A Si<sub>P</sub> center in Ga<sub>2</sub>BiP [No. 122] was studied in the study of a defect (r2SCAN, against HSE06's band edges), where its ΔE<sub>f</sub> of the defect at midgap under optimal growth conditions for its formation equals 0.23 eV. A Mg<sub>In</sub> center in InAl<sub>2</sub>As<sub>3</sub> [No. 9] was studied in the study of a defect (r2SCAN+rVV10, against HSE06's band edges), where its ΔE<sub>f</sub> of the defect at midgap under optimal growth conditions for its formation equals 0.18 eV and its defect formation energy at mid-gap on the lowest-energy site under the most favorable growth conditions equals 0.18 eV. A Cl<sub>i</sub> center in ordered MgSn<sub>0.5</sub>Ge<sub>0.5</sub>N<sub>2</sub> [No. 31] was studied in the study of a defect (r2SCAN, against HSE06's band edges), where its ΔE<sub>f</sub> of the defect at midgap under optimal growth conditions for its formation equals 5.58 eV and its interstitial formation energy at mid-gap (elemental reference) equals 2.99 eV. Within the study of a defect (r2SCAN+rVV10, against HSE06's band edges), a Co<sub>i</sub> center in ZrSe<sub>2</sub> [No. 164] is found to have a ΔE<sub>f</sub> of the defect at midgap under optimal growth conditions for its formation of -0.07 eV and an interstitial formation energy at mid-gap (elemental reference) of -0.07 eV.